G0W0@ωB97X-D3(BJ)//ωB97X-D3(BJ) run on gaseous SbCl3(SMe2), name: trichloro(dimethyl sulfide)antimony (remark: not checked against measurements) finished: binding energy of occupied level 14, counted from the highest, with levels of like energy grouped = 23.4 eV, binding energy of occupied level 15, counted from the highest, with levels of like energy grouped = 24.4 eV, binding energy of occupied level 16, counted from the highest, with levels of like energy grouped = 25.5 eV, binding energy of occupied level 17, counted from the highest, with levels of like energy grouped = 25.7 eV
G0W0@ωB97X-D3(BJ)//ωB97X-D3(BJ) run on gaseous ZnEt(nPr), name: ethyl(propyl)zinc (remark: not checked against measurements) finished: binding energy of occupied level 14, counted from the highest, with levels of like energy grouped = 19.8 eV, binding energy of occupied level 15, counted from the highest, with levels of like energy grouped = 21.7 eV, binding energy of occupied level 16, counted from the highest, with levels of like energy grouped = 23.6 eV, binding energy of occupied level 17, counted from the highest, with levels of like energy grouped = 24.6 eV
G0W0@ωB97X-D3(BJ)//ωB97X-D3(BJ) run on gaseous SbH2(OiPr), name: dihydrido(isopropoxo)antimony (remark: not checked against measurements) finished: binding energy of occupied level 14, counted from the highest, with levels of like energy grouped = 22.4 eV, binding energy of occupied level 15, counted from the highest, with levels of like energy grouped = 24.4 eV, binding energy of occupied level 16, counted from the highest, with levels of like energy grouped = 30.2 eV